{"formula": "Ca5Pb2GaBr16", "sg": "Cm", "xc": "HSEsol", "average volume per atom [Å³ per atom]": 34.3}
{"formula": "AgCdAsO4", "sg": "Fdd2", "xc": "DFT (r2SCAN)", "average volume per atom [Å³ per atom]": 13.6}
{"formula": "Ho2CoC", "sg": "Immm", "xc": "DFT (r2SCAN)", "average volume per atom [Å³ per atom]": 19.9}
{"formula": "ScHf5N5", "sg": "C2/m", "xc": "DFT (r2SCAN)", "average volume per atom [Å³ per atom]": 12.5}